Simulation summary

According to isotropic Eliashberg theory in r²SCAN, ReB2-type RuB2 (spin-orbit: if heavy) has a r2SCAN superconducting transition temperature from isotropic Eliashberg theory including any spin-orbit correction of 4.1 K.
According to r2SCAN meta-GGA, Dy6Ga3Sn7 (space group P-6) has a phonon-limited resistivity at room temperature along the most conductive direction (r2SCAN) of 26.82 uOhm cm, a ρ_max/ρ_min over crystal directions in r2SCAN of 1.01, a r2SCAN electron-phonon resistivity at 77 K in the Ziman approximation of 5.24 uOhm cm, a temperature coefficient of the phonon-limited resistivity at room temperature in r2SCAN of 0.348 % per K, a r2SCAN Drude scattering time τ at room temperature of 14.8 fs and a r2SCAN plasma frequency of 3.51 eV.
At the r²SCAN+rVV10 level, the NOF(201) surface (space group Pnma) shows a surface formation energy of 0.15 J/m².
At the r²SCAN+rVV10 level, InAsSe3 (space group Pnma) shows a bulk modulus of 25 GPa.
At the r2SCAN meta-GGA level, Sr4Ta3VO12 (space group P4/mnc) shows a ρ of 7.35 g/cm^3, an energy relative to competing phases of 29 meV atom⁻¹, a cohesive energy (E_coh) of 6.68 eV/atom and a Fermi-level density of states of 0.13 per eV per atom.
According to r2SCAN meta-GGA, BaSr3In8Ge15 (space group R3) has a magnetization M of 0.00 μ_B/atom.
At the r2SCAN meta-GGA level, the HfNiGe(100) surface (space group F-43m) (spin-paired calculation) shows a surface formation energy of 2.28 J/m².
At the HSE06 hybrid DFT level, MgAl(BO3)(CO3) (space group R3) shows a calculated band-gap energy of 6.38 eV.